DFT results

With TASK, we obtain for Ni₄Ru₃Co in P4/mmm (lattice fixed to that of CoPt₃Ni₄) a density of states within about 0.2 eV of the Fermi level of 1.438 states/eV per atom, a spin polarisation near the Fermi level of -23.29 % and a largest spin moment on one atom of 2.144 μB.

With AM05, we obtain for Nb₂VN₃ in Cm a density of states within about 0.2 eV of the Fermi level of 0.171 states/eV per atom.

With r²SCAN+rVV10, we obtain for Al₅CoLa in P4/mmm (at 1.5 GPa) a density of states within about 0.2 eV of the Fermi level of 0.252 states/eV per atom.

With r²SCAN+SOC, we obtain for Nb5In in P4/mmm a density of states within about 0.2 eV of the Fermi level of 0.750 states/eV per atom.

Calculations on Au₂AlCaBa in I4̄m2 with r²SCAN-L yield a density of states within about 0.2 eV of the Fermi level of 0.663 states/eV per atom.

Calculations on NiPtIrSi₃ in R3m (lattice fixed to that of CoPtNiSi₃) with SG4 yield a density of states within about 0.2 eV of the Fermi level of 0.438 states/eV per atom.

With PBEsol, we obtain for SrMgPtGe2 in I-4m2 (+2.25% biaxial strain in the (001) plane) a density of states within about 0.2 eV of the Fermi level of 0.364 states/eV per atom, an energy relative to the unstrained cell of 7.549 meV/atom and a mean in-plane stress, positive in tension of 2.479 GPa.

Measurements on unstrained AlMn (τ, P4/mmm) find an ordered moment of 1.94 μB (for Mn). Calculations on τ-AlMn in P4/mmm (+1% strain along [100], no Poisson relaxation) with r²SCAN+SOC yield a density of states within about 0.2 eV of the Fermi level of 0.525 states/eV per atom, a largest spin moment on one atom of 2.861 μB and a largest orbital moment on one atom, in size of 0.013 μB.

Calculations on Ga₂W in R3̄m with HSE06 yield a density of states within about 0.2 eV of the Fermi level of 0.425 states/eV per atom, a shear modulus (Hill average) of 55.17 GPa, a Young's modulus (Hill average) of 147.6 GPa, an elastic constant C11 of 203.4 GPa, an elastic constant C12 of 127.8 GPa and an elastic constant C13 of 120.4 GPa.

With TPSS, we obtain for PtRh₅ in P4/mmm a density of states within about 0.2 eV of the Fermi level of 1.404 states/eV per atom.

With SOGGA11, we obtain for WV in Pm3̄m a density of states within about 0.2 eV of the Fermi level of 0.899 states/eV per atom, a mean Fermi velocity of 5.346 10⁵ m/s and an energy relative to the Cmmm structure of 24.02 meV/atom.

Calculations on VPt4 in I4/m with PBEsol yield a density of states within about 0.2 eV of the Fermi level of 1.217 states/eV per atom, a shear modulus (Hill average) of 111.3 GPa, a Young's modulus (Hill average) of 295.1 GPa, an elastic constant C11 of 417.6 GPa, an elastic constant C12 of 195.7 GPa and an elastic constant C13 of 231.1 GPa.

Calculations on CuMo in P4/mmm (lattice fixed to that of MoIr) with HSE06 yield a density of states within about 0.2 eV of the Fermi level of 0.540 states/eV per atom and a mean Fermi velocity of 6.881 10⁵ m/s.

With PBEsol+SOC, we obtain for Ga₂Mn₂La in I4/mmm (remark: not the ground state) a density of states within about 0.2 eV of the Fermi level of 1.016 states/eV per atom, a largest spin moment on one atom of 3.381 μB and a largest orbital moment on one atom, in size of 0.004 μB.

With HSE06, we obtain for LaHf2Al4 in I4/mmm a density of states within about 0.2 eV of the Fermi level of 0.549 states/eV per atom, an elastic constant C11 of 168.2 GPa, an elastic constant C12 of 64.25 GPa, an elastic constant C13 of 52.94 GPa, an elastic constant C33 of 154.2 GPa and an elastic constant C44 of -14.66 GPa.

Calculations on Ti₂Hf₂C₃ in I4/mmm (lattice fixed to that of Hf₂Mo₂C₃) with r2SCAN yield a density of states within about 0.2 eV of the Fermi level of 0.422 states/eV per atom.

With r2SCAN, we obtain for Ti2CuAl3 in Cmmm (on the lattice of Ti2PtAl3) a density of states within about 0.2 eV of the Fermi level of 0.501 states/eV per atom, a Drude plasma energy (mean over directions) of 3.557 eV and a resistivity times mean free path, ρλ (mean over directions) of 17.27 10⁻¹⁶ Ω m².

With HISS, we obtain for L12 Ni₃Mn (+1% uniaxial deformation along [001]) (remark: doubtful: the run may have ended in a false, metastable or unconverged electronic or spin state) a density of states within about 0.2 eV of the Fermi level of 0.305 states/eV per atom, a spin polarisation near the Fermi level of -28.36 %, an energy relative to the unstrained cell of -0.139 meV/atom and a uniaxial stress, positive in tension of -0.060 GPa.

Calculations on AlZr₂Ti in I4/mmm with TM yield a density of states within about 0.2 eV of the Fermi level of 0.965 states/eV per atom and a mean Fermi velocity of 2.863 10⁵ m/s.

Calculations on hexagonal PdTe (+1% (0001) biaxial strain) with PBEsol yield a density of states within about 0.2 eV of the Fermi level of 0.518 states/eV per atom, a mean Fermi velocity of 5.889 10⁵ m/s, an energy relative to the unstrained cell of 2.334 meV/atom and a mean in-plane stress, positive in tension of 1.809 GPa.

Calculations on CaZrIr2 in P4/mmm with PBEsol (remark: doubtful) yield a density of states within about 0.2 eV of the Fermi level of 0.380 states/eV per atom and a mean Fermi velocity of 5.338 10⁵ m/s.

With PBEsol, we obtain for W2Ru3Ag3 in Amm2 a density of states within about 0.2 eV of the Fermi level of 0.612 states/eV per atom, a shear modulus (Hill average) of 93.11 GPa, a Young's modulus (Hill average) of 243.0 GPa, a Poisson's ratio (Hill average) of 0.305, a longitudinal speed of sound in a polycrystal of 4.911 km/s and a transverse speed of sound in a polycrystal of 2.602 km/s.

Calculations on Al₂CuPt₂Zr₃Mg in Amm2 with HSEsol yield a density of states within about 0.2 eV of the Fermi level of 0.257 states/eV per atom.

Calculations on HfSn3Zr4N2 in Fmmm with r2SCAN yield a density of states within about 0.2 eV of the Fermi level of 0.665 states/eV per atom.